Within PBEsol, Co3Cr2Mn (C2/m, no. 12) is found to have a lowest optical phonon frequency at Γ (imaginary shown as negative) of 179.2 cm^-1.

Within BLYP, Si3As4 (P-43m, no. 215) (-4.5% uniaxial strain along [111]) is found to have a lowest optical phonon frequency at Γ (imaginary shown as negative) of 103.0 cm^-1.

Cu4Pt5Ir (P4/mmm, no. 123) was studied in PET-OMat-S (machine-learned potential), where its lowest optical phonon frequency at Γ (imaginary shown as negative) equals 36.03 cm^-1.

Ni5TiSc4 (P4/mmm, no. 123) was studied in MACE-MPA-0 (machine-learned potential), where its lowest optical phonon frequency at Γ (imaginary shown as negative) equals 54.27 cm^-1.

Zn4CuBa5 (P4/mmm, no. 123) was studied in PBEsol, where its lowest optical phonon frequency at Γ (imaginary shown as negative) equals 27.28 cm^-1.

Within EAM (force field), MoAgPt (Cmmm) (remark: doubtful: it relaxed to a cell whose proportions differ from the given one's by over 8%) is found to have a lowest optical phonon frequency at Γ (imaginary shown as negative) of 74.94 cm^-1.

Within PET-MAD-S 1.6+D3(BJ) (machine-learned potential), C26H10F4S4 (P21/c, no. 14) is found to have a lowest optical phonon frequency at Γ (imaginary shown as negative) of 18.95 cm^-1.

Within PBEsol, IrFe4Ti5 (P4/mmm, no. 123) is found to have a lowest optical phonon frequency at Γ (imaginary shown as negative) of 61.23 cm^-1.

Within PET-OMat-S (machine-learned potential), Pd3MnZr4 (P4/mmm, no. 123) is found to have a lowest optical phonon frequency at Γ (imaginary shown as negative) of 41.14 cm^-1.

VCu2Ge (I4/mmm) was studied in PET-OMat-S (machine-learned potential), where its lowest optical phonon frequency at Γ (imaginary shown as negative) equals 98.34 cm^-1.

Within MACE-MPA-0 (machine-learned potential), Ni2TiSi6 (Immm, no. 71) is found to have a lowest optical phonon frequency at Γ (imaginary shown as negative) of 98.42 cm^-1.

In3AuSb4 (P4/mmm) was studied in PET-MAD-S 1.6 (machine-learned potential), where its lowest optical phonon frequency at Γ (imaginary shown as negative) equals 15.98 cm^-1.